First-principles data

According to r2SCAN+rVV10, a (100)-oriented tantalum tetratelluride surface (P4/mcc) has a surface energy of 0.24 J/m².